LiSr₂AgAs₂ (P6̄m2) by AM05 (remark: doubtful: the gap is so narrow that the bands may be inverted) -> mean electron effective mass 0.03 m_e
NaAu₂AlF₆ (R3̄) by r2SCAN meta-GGA -> mean electron effective mass 0.54 m_e
Zn₂SeTe (P3m1) by r2SCAN+rVV10+SOC -> mean electron effective mass 0.12 m_e
Al7P4Sb2As (P1) by r2SCAN+SOC (remark: doubtful) -> mean electron effective mass 0.32 m_e
SnB₂O₃Br₂ (P31m) by HSE06 hybrid DFT -> mean electron effective mass 1.40 m_e
ZnAl₂Se₂S₂ (P2) by r2SCAN meta-GGA -> mean electron effective mass 0.28 m_e
CdAl₂GeN₄ (I4̄2m) by N12 -> mean electron effective mass 0.26 m_e
In2AlGaS2Se2 (Pm) by rVV10 -> mean electron effective mass 0.12 m_e
Ga₂AlBAs₄ (I4̄2m) by DFT (PBEsol) -> mean electron effective mass 0.29 m_e
CaThI₂Br₄ (C2) by HSE06+D3(BJ) -> mean electron effective mass 0.76 m_e
HfPb₂GeO₈ (Imm2) by DFT-LDA (remark: doubtful: the gap is so narrow that the bands may be inverted) -> mean electron effective mass 0.17 m_e
NaKPdC2 (P3m1) by EV93 -> mean electron effective mass 0.36 m_e
AlInGa₂O₆ (Cm) by HSE06+D3(BJ) -> mean electron effective mass 0.29 m_e
Al₂AsSb (Pmm2) by r2SCAN meta-GGA -> mean electron effective mass 0.27 m_e
CsN₃ (R3̄m) by r2SCAN meta-GGA -> mean electron effective mass 0.82 m_e
NaBaScWO6 (F-43m) by MS1 (remark: doubtful) -> mean electron effective mass 0.66 m_e